Simulation summary

CCSD(T)//ωB97X-D3(BJ) gives the gas-phase DI channel e⁻ + CF$_3$CH=CHF → 2e⁻ + CF$_3$CHCH + F⁺ (parent molecule: (E)-1,3,3,3-tetrafluoropropene) a thermodynamic threshold (T = 0 K) of 22.62 eV.